{"formula": "monoclinic GaAl2P2As", "sg": "No. 8", "case": "neutral Ga interstitial, 36-atom cell", "xc": "DFT-r2SCAN", "maximum displacement of a host atom from its unrelaxed position [Å]": 0.270}
{"formula": "Pd4Ag5", "sg": "I4/mmm", "case": "(001) surface, 4.0 Å film", "xc": "DFT-r2SCAN", "remark": "doubtful: the k-mesh, or the interpolation on it, may be too coarse", "electron work function [eV]": 4.6}
{"formula": "orthorhombic Mn5FeCo6", "sg": "No. 65", "xc": "MEAM (force field)", "cell volume per atom [Å^3/atom]": 11}
{"formula": "Au2Ag3", "sg": "C2/m", "xc": "PET-OMAD-S (machine-learned potential)", "shear modulus (VRH average) [GPa]": 36.09, "Young's modulus (Voigt–Reuss–Hill average) [GPa]": 98.99, "ν_H": 0.372, "v_L (polycrystal) [km/s]": 3.522, "isotropic aggregate V_S [km/s]": 1.592, "Debye temperature from elastic wave velocities [K]": 209.0}
{"formula": "famatinite (Cu3SbS4)", "case": "Al substituting for Sb, 1 in 4", "xc": "DFT-PBEsol", "ΔE_sub [eV]": -2.4}
{"formula": "hexagonal Ti5Ge3", "sg": "No. 193", "case": "Na substituting for Ti (8-fold site), 1 in 20", "xc": "DFT-PBEsol", "N(E) within ~0.4 eV of E_F [states/eV per atom]": 0.764}
{"formula": "tetragonal CaPd2Au4", "sg": "No. 139", "case": "Ga substituting for Au, 1 in 16", "xc": "DFT-r2SCAN", "a-axis lattice constant [Å]": 6.919, "c lattice constant [Å]": 5.391, "avg. dopant–NN distance (9 neighbors) [Å]": 2.777, "volumetric strain based on volume per atom [%]": -0.490}
{"formula": "hexagonal La3CdAlS7", "sg": "No. 173", "case": "neutral Cd antisite on the La site, 24-atom cell", "xc": "DFT-HSE06", "remark": "doubtful: the run may have ended in a false, metastable or unconverged electronic or spin state", "calculated widest gap in the density of states around E_F [eV]": 2.855}
{"formula": "monoclinic BaTiV2O8", "sg": "No. 12", "case": "As substituting for O (site 1 of 3), 1 in 32", "xc": "DFT-HSE06", "calculated widest gap in the density of states around E_F [eV]": 1.510, "calculated energy of the lowest unoccupied state relative to the highest occupied state [eV]": 1.169, "net magnetic moment of the simulation cell (spin only) [Bohr magnetons]": 1, "largest atomic spin magnetic moment [Bohr magnetons]": 0.694}
{"formula": "tetragonal SrCaTi2O6", "sg": "No. 121", "xc": "rigid-ion Morse (force field)", "remark": "doubtful: the cell and its end members may not have kept one structure", "mixing energy relative to CaTiO3 and SrTiO3 in the I4/mcm structure [meV atom⁻¹]": 12.34}
{"formula": "cubic ScPtNiSn", "sg": "No. 216", "xc": "BEEF-vdW", "N(E) within ~0.4 eV of E_F [states/eV per atom]": 0.600}
{"formula": "orthorhombic NiHfAs2", "sg": "No. 62", "xc": "DFT (LDA)", "N(E) within ~0.4 eV of E_F [states/eV per atom]": 0.498}
{"formula": "LiCd2AlSe4", "sg": "I-4", "case": "neutral Se vacancy, 40-atom cell, from the pure elements", "xc": "DFT-r2SCAN", "E_form [eV]": 3.4}
{"formula": "monoclinic Nb2WS5Se", "sg": "No. 8", "case": "ultrathin sheet, 1 layer", "xc": "r2SCAN+D3(BJ)", "N(E) within ~0.2 eV of E_F [states/eV per atom]": 0.625}
{"formula": "monoclinic Ag4SiGeTe6", "sg": "No. 8", "xc": "DFT (LDA)", "calculated bandgap energy [eV]": 0.2}
{"formula": "tetragonal Nb2IrRh", "sg": "No. 123", "xc": "SevenNet-l3i5 (machine-learned potential)", "bulk modulus [GPa]": 247}